DFT results

an isolated pair of neutral Nb and I atoms, lowest electronic state found, positive if the I end is positive | scalar-relativistic r2SCAN | electric dipole moment at an internuclear distance of 0.8 Å 2.33 D | electric dipole moment at an internuclear distance of 0.9 Å 3.06 D | electric dipole moment at an internuclear distance of 1 Å 2.27 D | electric dipole moment at an internuclear distance of 1.1 Å 1.91 D | electric dipole moment at an internuclear distance of 1.2 Å 1.75 D | electric dipole moment at an internuclear distance of 1.3 Å 1.11 D
gaseous WBr5 | PBE0-D3(BJ) (remark: spin-orbit coupling is treated only roughly) | dipole moment μ 0.82 D | highest occupied molecular orbital (HOMO) energy -6.82 eV | calculated frontier orbital energy gap 2.20 eV | ZPE 11.2 kJ/mol | absolute entropy at 298 K (standard state) 453 J/(mol K) | wavenumber of the strongest IR-active mode in the harmonic approximation 254 cm⁻¹
an isolated pair of neutral P and Ta atoms, lowest electronic state found, positive if the Ta end is positive | scalar-relativistic r2SCAN | electric dipole moment at an internuclear distance of 0.25 Å 3.90 D | electric dipole moment at an internuclear distance of 0.3 Å 2.98 D | electric dipole moment at an internuclear distance of 0.35 Å 1.29 D | electric dipole moment at an internuclear distance of 0.4 Å -0.98 D | electric dipole moment at an internuclear distance of 0.45 Å 0.65 D | electric dipole moment at an internuclear distance of 0.5 Å 2.65 D
gaseous GaMe2(NiPr2) | PBE0-D3(BJ) | dipole moment μ 0.22 D | highest occupied molecular orbital (HOMO) energy -5.95 eV | calculated frontier orbital energy gap 5.63 eV | ZPE 700.3 kJ/mol | absolute entropy at 298 K (standard state) 515 J/(mol K) | wavenumber of the strongest IR-active mode in the harmonic approximation 1225 cm⁻¹
gaseous NbEtF4, name: ethyltetrafluoroniobium | ωB97M-V without VV10//ωB97X-D3(BJ) | molecular dipole moment 2.14 D
free pair of neutral carbon and lead atoms, lowest-lying state found, taken as positive with the positive pole at Pb | scalar-relativistic r2SCAN | electric dipole moment at an internuclear distance of 1.1 Å 1.46 D | electric dipole moment at an internuclear distance of 1.2 Å 1.90 D | electric dipole moment at an internuclear distance of 1.3 Å 2.20 D | electric dipole moment at an internuclear distance of 1.4 Å 2.43 D | electric dipole moment at an internuclear distance of 1.5 Å 2.61 D | electric dipole moment at an internuclear distance of 1.6 Å 2.78 D
an isolated pair of neutral Co and Hf atoms, lowest electronic state found, positive if the Hf end is positive | scalar-relativistic r2SCAN | electric dipole moment at an internuclear distance of 0.7 Å 4.41 D | electric dipole moment at an internuclear distance of 0.8 Å 1.70 D | electric dipole moment at an internuclear distance of 0.9 Å 1.87 D | electric dipole moment at an internuclear distance of 1 Å 1.89 D | electric dipole moment at an internuclear distance of 1.1 Å 1.82 D | electric dipole moment at an internuclear distance of 1.2 Å 1.78 D
gaseous MoO2F2, name: difluorodioxomolybdenum | ωB97M-V without VV10//ωB97X-D3(BJ) | molecular dipole moment 0.82 D
gaseous Os(CO)4 | PBE0-D3(BJ) | dipole moment μ 1.18 D | highest occupied molecular orbital (HOMO) energy -6.64 eV | calculated frontier orbital energy gap 3.41 eV | ZPE 88.6 kJ/mol | absolute entropy at 298 K (standard state) 401 J/(mol K) | wavenumber of the strongest IR-active mode in the harmonic approximation 2094 cm⁻¹
gaseous CrBr3 | PBE0-D3(BJ) | dipole moment μ 0.23 D | highest occupied molecular orbital (HOMO) energy -8.17 eV | calculated frontier orbital energy gap 3.45 eV | ZPE 7.0 kJ/mol | absolute entropy at 298 K (standard state) 371 J/(mol K) | wavenumber of the strongest IR-active mode in the harmonic approximation 395 cm⁻¹
an isolated pair of neutral Ca and Kr atoms, lowest electronic state found, positive if the Kr end is positive | scalar-relativistic r2SCAN | electric dipole moment at an internuclear distance of 0.6 Å -1.42 D | electric dipole moment at an internuclear distance of 0.7 Å -0.99 D | electric dipole moment at an internuclear distance of 0.8 Å -0.68 D | electric dipole moment at an internuclear distance of 0.9 Å -0.38 D | electric dipole moment at an internuclear distance of 1 Å 0.65 D | electric dipole moment at an internuclear distance of 1.1 Å 0.67 D
free pair of neutral phosphorus and lead atoms, lowest-lying state found, taken as positive with the positive pole at Pb | scalar-relativistic r2SCAN | electric dipole moment at an internuclear distance of 1.3 Å 0.61 D | electric dipole moment at an internuclear distance of 1.4 Å 0.67 D | electric dipole moment at an internuclear distance of 1.5 Å 0.84 D | electric dipole moment at an internuclear distance of 1.6 Å 1.05 D | electric dipole moment at an internuclear distance of 1.8 Å 1.55 D | electric dipole moment at an internuclear distance of 2 Å 2.08 D
gaseous Ti(NMe2)3(dmp), dmp: 3-dimethylaminopropyl | PBE0-D3(BJ) | dipole moment μ 2.56 D | highest occupied molecular orbital (HOMO) energy -5.22 eV | calculated frontier orbital energy gap 4.90 eV | ZPE 1083.9 kJ/mol | absolute entropy at 298 K (standard state) 646 J/(mol K) | wavenumber of the strongest IR-active mode in the harmonic approximation 2954 cm⁻¹
gaseous NHCHCHNH | PBE0-D3(BJ) | permanent dipole moment 0.00 D | highest occupied molecular orbital energy -8.00 eV | calculated HOMO-LUMO gap (E_LUMO − E_HOMO) 6.14 eV | zero-point energy 166.3 kJ/mol | standard molar entropy S°_m(298 K) 271 J/(mol K)
gaseous Mo(NtBu)2Me2 | PBE0-D3(BJ) | dipole moment μ 1.24 D | highest occupied molecular orbital (HOMO) energy -6.62 eV | calculated frontier orbital energy gap 5.22 eV | ZPE 850.1 kJ/mol | absolute entropy at 298 K (standard state) 583 J/(mol K) | wavenumber of the strongest IR-active mode in the harmonic approximation 1277 cm⁻¹
gaseous [CaI2]2 | PBE0-D3(BJ) | dipole moment μ 10.94 D | highest occupied molecular orbital (HOMO) energy -6.65 eV | calculated frontier orbital energy gap 4.28 eV | ZPE 8.7 kJ/mol | absolute entropy at 298 K (standard state) 479 J/(mol K) | wavenumber of the strongest IR-active mode in the harmonic approximation 209 cm⁻¹
gaseous Ni(NMe2), name: (dimethylamido)nickel | ωB97M-V without VV10//ωB97X-D3(BJ) | molecular dipole moment 2.26 D
gaseous Ru(PhEt), PhEt: ethylbenzene | ωB97X-V | molecular dipole moment 0.59 D
an isolated pair of neutral Sc and Kr atoms, lowest electronic state found, positive if the Kr end is positive | scalar-relativistic r2SCAN | electric dipole moment at an internuclear distance of 2 Å 2.62 D | electric dipole moment at an internuclear distance of 2.2 Å 3.50 D | electric dipole moment at an internuclear distance of 2.4 Å 3.93 D | electric dipole moment at an internuclear distance of 2.6 Å 2.87 D | electric dipole moment at an internuclear distance of 2.8 Å 2.57 D | electric dipole moment at an internuclear distance of 3 Å 2.17 D
gaseous V(NHtBu)4 | PBE0-D3(BJ) | dipole moment μ 0.25 D | highest occupied molecular orbital (HOMO) energy -5.83 eV | calculated frontier orbital energy gap 5.05 eV | ZPE 1448.8 kJ/mol | absolute entropy at 298 K (standard state) 773 J/(mol K) | wavenumber of the strongest IR-active mode in the harmonic approximation 1254 cm⁻¹
an isolated pair of neutral Rb and I atoms, lowest electronic state found, positive if the I end is positive | scalar-relativistic r2SCAN | electric dipole moment at an internuclear distance of 0.3 Å -1.93 D | electric dipole moment at an internuclear distance of 0.35 Å -2.86 D | electric dipole moment at an internuclear distance of 0.4 Å -1.90 D | electric dipole moment at an internuclear distance of 0.45 Å 1.04 D | electric dipole moment at an internuclear distance of 0.5 Å -2.20 D | electric dipole moment at an internuclear distance of 0.6 Å -2.19 D
gaseous ZrMeCl3, name: trichloro(methyl)zirconium | ωB97M-V without VV10//ωB97X-D3(BJ) | molecular dipole moment 1.24 D
an isolated pair of neutral Xe and Hf atoms, lowest electronic state found, positive if the Hf end is positive | scalar-relativistic r2SCAN | electric dipole moment at an internuclear distance of 0.4 Å 1.08 D | electric dipole moment at an internuclear distance of 0.45 Å 3.58 D | electric dipole moment at an internuclear distance of 0.5 Å 2.43 D | electric dipole moment at an internuclear distance of 0.6 Å -2.59 D | electric dipole moment at an internuclear distance of 0.7 Å -3.75 D | electric dipole moment at an internuclear distance of 0.8 Å -4.15 D
gaseous P(OH)2, name: dihydroxophosphorus | ωB97M-V without VV10//ωB97X-D3(BJ) | molecular dipole moment 2.02 D